Calculated properties

| formula | symmetry | system | functional | remark | result |
|---|---|---|---|---|---|
| SrMg₂Ti₂O₇ | Imm2 | neutral Mg(Ti) defect, simulation box of 24 atoms | r2SCAN+D3(BJ) | doubtful: the moment doesn't fit the electron count, so bands are partly filled on this k-mesh | net spin magnetic moment per cell 1.875 μB; maximum site-projected spin moment 0.636 μB |
| Mg₂Rh₅NiB₂ | P4/mbm | neutral Va(Ni) defect, simulation box of 40 atoms | DFT-HSE06 | doubtful | net spin magnetic moment per cell 4.207 μB |
| ferroelectric LiNbO₃ | - | Zn(Nb) defect, substitution level 1/8 | r2SCAN+rVV10 | - | net spin magnetic moment per cell 3 μB; maximum site-projected spin moment 0.707 μB |
| Cu₂HgSiSe₄ | Pmn2₁ | W(Hg) defect, substitution level 1/4 | DFT-r2SCAN | - | net spin magnetic moment per cell 1.926 μB; maximum site-projected spin moment 1.051 μB |